## CuIn7Ga8Sb16 (I-42m, No. 121)
r²SCAN+rVV10 results
net moment: 0.0 μB/atom

## Sc6SbSe3 (P21/m, No. 11)
r²SCAN results
bulk modulus: 69 GPa

## Bi25O38 (P1)
r²SCAN+rVV10 results
remark: the magnetic order is undecided
net moment: 0.0 μB/atom

## Ni2SnSe3 (P-3m1, No. 164)
r²SCAN+rVV10 results
volume: 19 Å³/atom

## PrAsO4 (I41/a)
r²SCAN results
density: 5.97 g/cm³
energy above competing phases: -226 meV/atom

## Ag2HgSnS4 (Pmn21, No. 31)
r²SCAN+rVV10 results
energy of formation: -0.3 eV/atom

## Mn6AlGe (P4/mmm, No. 123)
r²SCAN+rVV10 results
bulk modulus: 123 GPa

## UVC2 (Pnma, No. 62), (0 1 1) slab
r²SCAN results
work function: 2.5 eV

## A15 Nb3Sn (Pm-3n, No. 223), (2 1 0) slab
r²SCAN+rVV10 results
work function: 4.2 eV

## Y2CTe (P63/mmc, No. 194)
r²SCAN results
net moment: 0.0 μB/atom

## Ba2IrO5 (Pnma, No. 62)
r²SCAN+rVV10 results
net moment: 0.0 μB/atom

## HfTa2C3 (Immm, No. 71), (0 1 0) slab
r²SCAN+rVV10 results
work function: 3.4 eV